Calculated properties

| crystal | space group | case | functional | remark | bulk modulus B [GPa] |
|---|---|---|---|---|---|
| Nb<sub>2</sub>La<sub>2</sub>O<sub>7</sub> | C2/m, #12 | - | MACE-MPA-0 (machine-learned potential) | - | 74 |
| Mg5SSeTe3 | R3m | - | PET-MAD-S 1.6 (machine-learned potential) | - | 41 |
| RuGa2Al6 | P-62m | - | DFT (PBEsol) | - | 98 |
| Ru<sub>4</sub>Ti<sub>3</sub>Sb | R-3m, #166 | - | SevenNet-0 (machine-learned potential) | - | 206 |
| BiBaN<sub>3</sub> | Pm-3m, #221 | - | MACE-MPA-0 (machine-learned potential) | - | 73 |
| AlTlCs<sub>2</sub>Cl<sub>6</sub> | Fm-3m, #225 | - | DFT (r2SCAN) | - | 23 |
| PdNb | P4/nmm, #129 | - | HISS | - | 213 |
| PdPtCo<sub>6</sub> | Fm-3m, #225 | - | PET-OMat-S (machine-learned potential) | - | 156 |
| AlIn<sub>5</sub>As<sub>4</sub>Sb<sub>2</sub> | P3m1, #156 | - | DFT (PBEsol) | - | 52 |
| Au5In | P-62m | - | SevenNet-l3i5 (machine-learned potential) | - | 114 |
| CdSr<sub>2</sub>SeO<sub>6</sub> | Fm-3m, #225 | in the Ba<sub>2</sub>CdSeO<sub>6</sub> lattice | BEEF-vdW | - | 82 |
| Ni<sub>3</sub>Cu<sub>3</sub>Co<sub>2</sub> | Pm, #6 | - | PET-OMat-S (machine-learned potential) | - | 179 |
| YLuAsSb | R3m, #160 | in the LaYAsSb lattice | DFT (PBEsol) | - | 44 |
| CaNi3SiGe3O12 | R-3 | - | PET-OMat-S (machine-learned potential) | - | 202 |
| Zn<sub>2</sub>Ni<sub>4</sub>HfGe | P4/mmm, #123 | - | DFT (PBEsol) | - | 172 |
| GaB<sub>2</sub>NSb<sub>2</sub> | P3m1, #156 | - | PET-MAD-S 1.6 (machine-learned potential) | - | 102 |
| PbCo<sub>2</sub>Nb | Fm-3m, #225 | - | MACE-MPA-0 (machine-learned potential) | - | 166 |
| Cu<sub>4</sub>AgNi<sub>2</sub> | Imm2, #44 | - | PET-OMat-S (machine-learned potential) | - | 148 |
| ScCsSe<sub>2</sub> | C2/c, #15 | - | SevenNet-l3i5+D3(BJ) (machine-learned potential) | - | 14 |
| Al<sub>2</sub>CuRu<sub>3</sub> | P3m1, #156 | - | DFT (PBEsol) | - | 212 |
| InSiP | R3m | - | DFT (PBEsol) | - | 72 |
| NiIr<sub>7</sub> | Fm-3m, #225 | - | DFT (PBEsol) | - | 364 |
| TiRuNi2Ge2 | P4mm | - | DFT (r2SCAN) | - | 189 |
| Nb2Co2GaBi | I-42d | - | MACE-MPA-0 (machine-learned potential) | - | 173 |
| NbRuNiSi3 | R3m | - | PET-OMat-S (machine-learned potential) | - | 166 |
| Pt<sub>7</sub>V | Fm-3m, #225 | - | DFT (PBEsol) | - | 279 |
| Cd<sub>4</sub>MgSTe<sub>4</sub> | I-4m2, #119 | in the MgHg<sub>4</sub>STe<sub>4</sub> lattice | SevenNet-l3i5 (machine-learned potential) | - | 34 |
| Au4Ge | I4/m | - | PET-OMAD-S (machine-learned potential) | - | 135 |
| AlGaSc<sub>2</sub>N<sub>4</sub> | I-4, #82 | - | DFT (PBEsol) | - | 167 |
| GaV<sub>3</sub>C | Pm-3m, #221 | - | DFT (r2SCAN) | doubtful | 204 |
| Al<sub>3</sub>CuPt | Imm2, #44 | - | PET-OMat-S (machine-learned potential) | - | 122 |
| In<sub>2</sub>Au<sub>5</sub>Co | Pmm2, #25 | - | MACE-MPA-0 (machine-learned potential) | - | 108 |